Formula, Symmetry, Theory, Result
LiZrSe₂, P-3m1, r²SCAN, avg. Bader vol. (Li) 3.7 Å3; avg. Bader vol. (Zr) 14.3 Å3; avg. Bader vol. (Se) 31.5 Å3
Sc₃Pd₁₂Ga, P4/mmm, r²SCAN, avg. Bader vol. (Sc) 9.9 Å3; avg. Bader vol. (Pd) 17.1 Å3; avg. Bader vol. (Ga) 12.1 Å3
Ag₂ZnGa, P4/mmm, r²SCAN, avg. Bader vol. (Ag) 18.0 Å3; avg. Bader vol. (Zn) 13.2 Å3; avg. Bader vol. (Ga) 15.7 Å3
Sc₄RhTe, Pnma, r²SCAN, avg. Bader vol. (Sc) 14.1 Å3; avg. Bader vol. (Rh) 35.8 Å3; avg. Bader vol. (Te) 37.3 Å3
CdMn₃Cl₈, R-3m, r2SCAN+U+rVV10, avg. Bader vol. (Cd) 15.5 Å3; avg. Bader vol. (Mn) 11.3 Å3; avg. Bader vol. (Cl) 28.7 Å3
Sc₂TiRu₅Si₂, P4/mbm, r²SCAN, avg. Bader vol. (Sc) 10.4 Å3; avg. Bader vol. (Ti) 9.5 Å3; avg. Bader vol. (Ru) 19.9 Å3; avg. Bader vol. (Si) 9.9 Å3
LaIBrF, R3m, r2SCAN+rVV10, avg. Bader vol. (La) 19.7 Å3; avg. Bader vol. (I) 45.7 Å3; avg. Bader vol. (Br) 37.7 Å3; avg. Bader vol. (F) 12.3 Å3
Sn3S4, C2/m, r2SCAN+rVV10, avg. Bader vol. (Sn) 19.3 Å3; avg. Bader vol. (S) 27.8 Å3
Sc₄AuPSe₂, P2/m, r²SCAN, avg. Bader vol. (Sc) 11.2 Å3; avg. Bader vol. (Au) 31.4 Å3; avg. Bader vol. (P) 28.2 Å3; avg. Bader vol. (Se) 29.3 Å3
NiPd₃, P6₃/mmc, r²SCAN, avg. Bader vol. (Ni) 11.1 Å3; avg. Bader vol. (Pd) 15.2 Å3
LaMg₂Zn₂Sn₂, R-3m, r²SCAN, avg. Bader vol. (La) 26.2 Å3; avg. Bader vol. (Mg) 6.9 Å3; avg. Bader vol. (Zn) 22.1 Å3; avg. Bader vol. (Sn) 38.0 Å3
La₆CoRh₂Pt, R3, r²SCAN, avg. Bader vol. (La) 28.5 Å3; avg. Bader vol. (Co) 25.9 Å3; avg. Bader vol. (Rh) 31.3 Å3; avg. Bader vol. (Pt) 33.5 Å3